Computed values

* wurtzite GaN in P63mc, Bi on Ga's site, charge +2, no free-carrier scattering, averaged over directions: HSE06 (partly with r2SCAN force constants) + T-matrix and Boltzmann transport (remark: the same calculation in r2SCAN missed its lab check on dopants that give free carriers; the defect's scattering is probably a little low; from a small supercell, whose images affect the defect strongly) lattice contribution to the thermal conductivity at room temperature with 1 × 10¹⁷ defects per cm³ 238 W/mK, lattice thermal conductivity at room temperature for a defect concentration of 1 × 10¹⁸ cm⁻³ 230 W/mK, lattice thermal conductivity (LTC) with 1 × 10^19 defects/cm^3 at room temperature 187 W/mK, lattice thermal conductivity κL (300 K, 1e20 defects/cm³) 92.7 W/mK, phonon heat conductivity for 1 × 10²¹ defects per cubic centimeter at room temperature 30.1 W/mK
* ZnInGaO4 in R3m, B on In's site, ordered model, charge +3, 1 unpaired electron, B relaxed off the site, no free-carrier scattering, averaged over directions: PBEsol (partly with r2SCAN force constants) + T-matrix and Boltzmann transport (remark: the same calculation in r2SCAN missed its lab check on dopants that give free carriers; the defect's scattering is probably a little low; leaves out scattering by the defect's spin or reorientation; the real, disordered material conducts heat much less well) lattice contribution to the thermal conductivity at room temperature with 1 × 10¹⁷ defects per cm³ 22.7 W/mK, lattice thermal conductivity at room temperature for a defect concentration of 1 × 10¹⁸ cm⁻³ 22.5 W/mK, lattice thermal conductivity (LTC) with 1 × 10^19 defects/cm^3 at room temperature 20.8 W/mK, lattice thermal conductivity κL (300 K, 1e20 defects/cm³) 14.0 W/mK, phonon heat conductivity for 1 × 10²¹ defects per cubic centimeter at room temperature 6.08 W/mK
* beta-Si3N4, S-on-N substitution, N position 2c on the triad axis, defect charge -1, carrier–phonon scattering omitted, orientation-averaged: HSE06 (partly with r2SCAN force constants) + T-matrix and Boltzmann transport (remark: the same calculation in r2SCAN missed its lab check on dopants that give free carriers; the defect's scattering is probably a little low; this method makes the pure crystal's conductivity far too high) lattice contribution to the thermal conductivity at room temperature with 1 × 10¹⁷ defects per cm³ 204 W/mK, lattice thermal conductivity at room temperature for a defect concentration of 1 × 10¹⁸ cm⁻³ 201 W/mK, lattice thermal conductivity (LTC) with 1 × 10^19 defects/cm^3 at room temperature 175 W/mK, lattice thermal conductivity κL (300 K, 1e20 defects/cm³) 102 W/mK, phonon heat conductivity for 1 × 10²¹ defects per cubic centimeter at room temperature 42.1 W/mK
* ZB GaAs, Ti-on-Ga substitution, q = -1, S = 2/2, without phonon–carrier scattering, n_def = 1×10²⁰ cm⁻³: PBEsol (partly with r2SCAN force constants) + T-matrix and Boltzmann transport (remark: the same calculation in r2SCAN missed its lab check on dopants that give free carriers; the defect's scattering is probably a little low; leaves out scattering by the defect's spin or reorientation; from a small supercell, whose images affect the defect strongly; the force constants are rough; sensitive to a small gap between the defect's levels) phonon thermal conductivity at room temperature with defect-induced force-constant changes but no mass difference 22.2 W/mK
* wurtzite ZnO in P63mc, Cu on Zn's site, charge +1, 2 unpaired electrons, no free-carrier scattering, 1e20 defects/cm³, averaged over directions: PBEsol (partly with r2SCAN force constants) + T-matrix and Boltzmann transport (remark: the same calculation in r2SCAN missed its lab check on dopants that give free carriers; the defect's scattering is probably a little low; leaves out scattering by the defect's spin or reorientation; the change in the bonds probably reaches beyond the atoms calculated; from a small supercell, whose images affect the defect strongly; sensitive to a small gap between the defect's levels) lattice contribution to thermal conductivity at room temperature including boundary scattering with Lb = 20 nm 9.34 W/mK, lattice contribution to thermal conductivity at room temperature including boundary scattering with Lb = 100 nm 17.3 W/mK, lattice contribution to thermal conductivity at room temperature including boundary scattering with Lb = 1000 nm 27.1 W/mK
* wurtzite AlN in P63mc, interstitial Ti, charge +2, 2 unpaired electrons, no free-carrier scattering, 1e20 defects/cm³: PBEsol (partly with r2SCAN force constants) + T-matrix and Boltzmann transport (remark: the same calculation in r2SCAN missed its lab check on dopants that give free carriers; the defect's scattering is probably a little low; leaves out scattering by the defect's spin or reorientation) 300 K lattice thermal conductivity k⊥c 141 W/mK, lattice thermal conductivity along the c axis at room temperature 117 W/mK
* baddeleyite-type HfO2, As-on-Hf substitution, q = +1, without scattering by free carriers, defect density 1e20 cm^-3, a < b < c setting: PBEsol (partly with r2SCAN force constants) + T-matrix and Boltzmann transport (remark: the same calculation in r2SCAN missed its lab check on dopants that give free carriers; the defect's scattering is probably a little low; the host's anharmonic force constants fit less well than usual) lattice thermal conductivity κ_lat in the [100] direction at room temperature 11.2 W/mK, b-axis lattice thermal conductivity κ_lat at room temperature 12.6 W/mK, phonon thermal conductivity normal to the (001) plane at room temperature 9.73 W/mK
* alpha-Ga2O3, W-on-Ga substitution, defects of charge +3, no scattering by free electrons or holes, mean over crystal directions: PBEsol (partly with r2SCAN force constants) + T-matrix and Boltzmann transport (remark: the same calculation in r2SCAN missed its lab check on dopants that give free carriers; the defect's scattering is probably a little low) lattice contribution to the thermal conductivity at room temperature with 1 × 10¹⁷ defects per cm³ 15.2 W/mK, lattice thermal conductivity at room temperature for a defect concentration of 1 × 10¹⁸ cm⁻³ 15.2 W/mK, lattice thermal conductivity (LTC) with 1 × 10^19 defects/cm^3 at room temperature 14.6 W/mK, lattice thermal conductivity κL (300 K, 1e20 defects/cm³) 11.5 W/mK, phonon heat conductivity for 1 × 10²¹ defects per cubic centimeter at room temperature 5.99 W/mK
* c-BN, Fe-on-B substitution, -1 charge state with 4 unpaired e⁻, excluding scattering by free carriers: r2SCAN + T-matrix and Boltzmann transport (remark: this method missed its lab check on dopants that give free carriers; the defect's scattering is probably a little low; leaves out scattering by the defect's spin or reorientation) lattice contribution to the thermal conductivity at room temperature with 1 × 10¹⁷ defects per cm³ 811 W/mK, lattice thermal conductivity at room temperature for a defect concentration of 1 × 10¹⁸ cm⁻³ 783 W/mK, lattice thermal conductivity (LTC) with 1 × 10^19 defects/cm^3 at room temperature 646 W/mK, lattice thermal conductivity κL (300 K, 1e20 defects/cm³) 332 W/mK, phonon heat conductivity for 1 × 10²¹ defects per cubic centimeter at room temperature 104 W/mK
* bixbyite In2O3 in Ia-3, interstitial Si, charge +4, no free-carrier scattering, 1e20 defects/cm³: r2SCAN + T-matrix and Boltzmann transport (remark: this method missed its lab check on dopants that give free carriers; the defect's scattering is probably a little low) LTC at room temperature with the defect modelled as massless and altering only the interatomic force constants 8.61 W/mK
* zinc-blende ZnSe in F-43m, N on Se's site, charge -1, no free-carrier scattering, 1e20 defects/cm³: r2SCAN + T-matrix and Boltzmann transport (remark: this method missed its lab check on dopants that give free carriers; the defect's scattering is probably a little low) phonon thermal conductivity at room temperature with defect-induced force-constant changes but no mass difference 15.0 W/mK
* Ge-I, substitutional Ta atom, defect charge +1, off-center Ta resembling an interstitial next to a vacancy, scattering by free carriers excluded, 1e20 defects per cm³: PBEsol (partly with r2SCAN force constants) + T-matrix and Boltzmann transport (remark: the same calculation in r2SCAN missed its lab check on dopants that give free carriers; from a small supercell, whose images affect the defect strongly; the host's gap nearly or wholly closes in this functional; the force constants are rough; sensitive to a small gap between the defect's levels) phonon thermal conductivity at room temperature with the defect's mass mismatch but unchanged force constants 35.6 W/mK, phonon thermal conductivity at room temperature with defect-induced force-constant changes but no mass difference 20.2 W/mK